DFT results

* NaHoSe2 (R-3m, no. 166): r2SCAN+rVV10 (remark: without LO-TO splitting) highest phonon wavenumber at q = 0 (without LO–TO splitting) 193 1/cm
* RbLiS (P4/nmm, no. 129), at 300 K: r2SCAN cubic anharmonic force as a percentage of the harmonic force at classical thermal displacements 21, four-phonon percentage of the total scattering rate of heat-carrying phonons 9, percentage contribution of tunneling to thermal conductivity 5